Simulation summary

With r²SCAN, we obtain for β-Nb₂C a formation energy of -0.57 eV per atom. Experiment gives Nb2C (hexagonal) a formation enthalpy of -186.2 kJ/mol, or -0.6433 eV/atom (298 K).